Within optB88-vdW//r2SCAN+rVV10, tricarbonyl(trimethylenemethane)ruthenium adsorbed on a full inhibitor layer of HCOOH (bound by HCOOH + OH* → CHO2* + H2O; 1.4 per nm²) on SiOCH, modeled as methylated amorphous SiO2 with 2.8 Si-CH3 and 1.4 OH per nm² (supercell area of 1.45 nm²) (remark: not checked against measurements; one patch of a glass that a learned potential made; the slab may have a lower form) is found to have a ΔE_ads for the molecularly adsorbed state (negative = stable) of -0.66 eV.

Within optB88-vdW//r2SCAN+rVV10, HfCl4 adsorbed on a full inhibitor layer of benzotriazole (bound by benzotriazole → C6H5N3*; 1.9 per nm²) on clean ruthenium (0001) surface (supercell area of 1.57 nm²) (remark: not checked against measurements) is found to have a ΔE_ads for the molecularly adsorbed state (negative = stable) of -2.30 eV.

Bis(ethylcyclopentadienyl)ruthenium adsorbed on a full inhibitor layer of trimethoxy(propyl)silane (bound by Si(nPr)(OMe)3 → SiC5H13O2* + CH2O* + ½ H2; 2.0 per nm²) on clean tungsten (110) surface (supercell area of 1.48 nm²) was studied in r2SCAN+rVV10 (remark: not checked against measurements), where its ΔE_ads for the molecularly adsorbed state (negative = stable) equals -1.03 eV.